{"formula": "PtC8S4F12", "sg": "P21/c", "xc": "r²SCAN+rVV10", "computed band gap [eV]": 1.17}
{"formula": "rhombohedral CuGePS(11-20)", "sg": "No. 160", "xc": "the study of adsorption in HSE06+D4 (starting from r²SCAN's structures)", "adsorption energy of H by HSE06+D4 [eV]": -0.20}
{"formula": "hexagonal CePdAl intermetallic", "sg": "No. 189", "xc": "r2SCAN", "density [g/cm³]": 7.18, "energy above competing phases [meV/atom]": 5, "cohesive energy [eV/atom]": 4.69, "states at Fermi level [per eV per atom]": 1.30}
{"formula": "orthorhombic tantalum niobium boride TaNb2B4", "sg": "No. 71", "xc": "PBEsol", "bulk modulus [GPa]": 296}